Computed values

formula	symmetry	functional	net magnetic moment μ [μ_B/atom]
Na₂HgS₂	Pnnm	r²SCAN+rVV10	0.00